First-principles data

PBEsol run on Ga2PN in R3m finished: mean density of states in a window of roughly ±0.2 eV centred on E_F = 0.080 states/eV per atom
LDA run on B2 MnRh (remark: doubtful) finished: mean density of states in a window of roughly ±0.2 eV centred on E_F = 0.808 states/eV per atom, average v_F = 3.850 10⁵ m/s
rev-vdW-DF2 run on PbSi2C2Sn in P3m1 finished: mean density of states in a window of roughly ±0.2 eV centred on E_F = 0.303 states/eV per atom
r2SCAN run on Cs2AuPCl6 in P4/mmm (remark: doubtful: the k-mesh, or the interpolation on it, may be too coarse) finished: mean density of states in a window of roughly ±0.2 eV centred on E_F = 0.124 states/eV per atom
PBEsol run on Hf2Zr2AuCu in C2/m, -4.5% biaxial (010) strain at constant perpendicular cell length finished: mean density of states in a window of roughly ±0.2 eV centred on E_F = 0.556 states/eV per atom, energy difference ΔE with respect to the unstrained lattice = 80.70 meV atom⁻¹, mean in-plane normal stress in the tension-positive convention = -16.25 GPa
r2SCAN run on RuIr3Ni2Si3 in P3m1, -2% uniaxial strain along [0001] finished: mean density of states in a window of roughly ±0.2 eV centred on E_F = 0.654 states/eV per atom
PBE run on SiC in P63/mmc finished: mean density of states in a window of roughly ±0.2 eV centred on E_F = 0.102 states/eV per atom
rSCAN run on Ru3PtPdNi in Pmm2, +1% biaxial strain in the (001) plane finished: mean density of states in a window of roughly ±0.2 eV centred on E_F = 1.448 states/eV per atom
rVV10 run on SnSiTe in P4/nmm, +1.6% biaxial strain in the (001) plane finished: mean density of states in a window of roughly ±0.2 eV centred on E_F = 0.491 states/eV per atom, mean in-plane normal stress in the tension-positive convention = 1.403 GPa
LDA run on Li3MoI6 in Fm-3m, at 15 GPa finished: mean density of states in a window of roughly ±0.2 eV centred on E_F = 0.516 states/eV per atom
LDA run on CrAsSe4, 2D form finished: mean density of states in a window of roughly ±0.2 eV centred on E_F = 0.539 states/eV per atom, DOS spin polarization near E_F = 38.21 %, maximum local spin moment = 2.032 μB
r2SCAN run on NbAl in Cmmm finished: mean density of states in a window of roughly ±0.2 eV centred on E_F = 0.409 states/eV per atom
r2SCAN run on PbAl2SnO6 in P4/mmm, on the lattice of PbRu2SnO6 finished: mean density of states in a window of roughly ±0.2 eV centred on E_F = 0.294 states/eV per atom
r2SCAN run on WMoN2 in P3m1, -0.8% biaxial strain in the (0001) plane finished: mean density of states in a window of roughly ±0.2 eV centred on E_F = 0.320 states/eV per atom, energy difference ΔE with respect to the unstrained lattice = 3.415 meV atom⁻¹, mean in-plane normal stress in the tension-positive convention = -6.544 GPa
RPBE run on HfZr2Ti2N5 in R-3m, under uniaxial strain of +1% in the [0001] direction finished: mean density of states in a window of roughly ±0.2 eV centred on E_F = 0.356 states/eV per atom
PBE run on Os2InZn4Ga in R-3m finished: mean density of states in a window of roughly ±0.2 eV centred on E_F = 0.522 states/eV per atom
PBE run on Cd5SeTe4 in C2/m finished: mean density of states in a window of roughly ±0.2 eV centred on E_F = 0.318 states/eV per atom
r2SCAN run on HfTiCSi in R3m, biaxially strained by +1.5% in the (0001) plane finished: mean density of states in a window of roughly ±0.2 eV centred on E_F = 0.418 states/eV per atom, average v_F = 4.875 10⁵ m/s, energy difference ΔE with respect to the unstrained lattice = 4.406 meV atom⁻¹, mean in-plane normal stress in the tension-positive convention = 3.481 GPa
PBEsol run on La2Ni2In in P4/mbm, [100]–[001] shear strain: +3.38% finished: mean density of states in a window of roughly ±0.2 eV centred on E_F = 0.655 states/eV per atom, energy difference ΔE with respect to the unstrained lattice = 3.159 meV atom⁻¹, shear stress = 1.385 GPa
LDA run on Al2AsBi in R3m, in the Al2SbBi lattice (remark: doubtful) finished: mean density of states in a window of roughly ±0.2 eV centred on E_F = 0.039 states/eV per atom
PBE run on Zr3P2S3 in P-62m, -1.5% [0001] uniaxial strain, lateral dimensions fixed finished: mean density of states in a window of roughly ±0.2 eV centred on E_F = 0.190 states/eV per atom, energy difference ΔE with respect to the unstrained lattice = 2.016 meV atom⁻¹, applied uniaxial stress (σ > 0 for tension) = -2.081 GPa
rSCAN run on Ba2TaTiO6 in P4/mmm finished: mean density of states in a window of roughly ±0.2 eV centred on E_F = 0.231 states/eV per atom
PBE run on Fe2MnNi in P2/m, on the lattice of Fe2PtNi finished: mean density of states in a window of roughly ±0.2 eV centred on E_F = 1.144 states/eV per atom, average v_F = 2.138 10⁵ m/s, DOS spin polarization near E_F = -53.55 %, maximum local spin moment = 3.242 μB, Drude plasma energy ħω_p averaged over directions = 4.695 eV, ρ_0λ averaged over transport directions = 9.930 10⁻¹⁶ Ω m²
LDA run on H4FePtO4 in P2/m, on the lattice of H4FeNiO4 finished: mean density of states in a window of roughly ±0.2 eV centred on E_F = 0.538 states/eV per atom, DOS spin polarization near E_F = -47.24 %, maximum local spin moment = 3.601 μB
revPBE run on VMoO5 (vanadyl molybdate) in I4mm, in the NbMoO5 lattice finished: mean density of states in a window of roughly ±0.2 eV centred on E_F = 0.358 states/eV per atom
PBEsol run on SrHg in Pm-3m finished: mean density of states in a window of roughly ±0.2 eV centred on E_F = 0.611 states/eV per atom, average v_F = 6.413 10⁵ m/s
PBEsol run on Pt3In3Sn2 in Pmm2 finished: mean density of states in a window of roughly ±0.2 eV centred on E_F = 0.349 states/eV per atom
PBEsol+SOC run on Na4BaCS in P-6m2 finished: mean density of states in a window of roughly ±0.2 eV centred on E_F = 0.312 states/eV per atom
LDA run on PbSiGe2 in P3m1, in the SnSiGe2 lattice finished: mean density of states in a window of roughly ±0.2 eV centred on E_F = 0.133 states/eV per atom
LAK run on TiSTe in P-3m1 finished: mean density of states in a window of roughly ±0.2 eV centred on E_F = 0.289 states/eV per atom
r2SCAN run on MnVP2 in P-3m1 finished: mean density of states in a window of roughly ±0.2 eV centred on E_F = 0.506 states/eV per atom, average v_F = 3.086 10⁵ m/s, DOS spin polarization near E_F = -22.70 %, maximum local spin moment = 2.529 μB
PBE run on AuAg2Sn in Amm2 finished: mean density of states in a window of roughly ±0.2 eV centred on E_F = 0.285 states/eV per atom